Calculated properties

Formula	Case	Functional	Remark	ΔE_mix vs. isostructural 2D Ti2SSe3 and 2D Ti2STe3 [meV per atom]
Ti4S2Te5Se	nanosheet	DFT (PBE)	doubtful: the cell and its end members may not have kept one structure	-4.629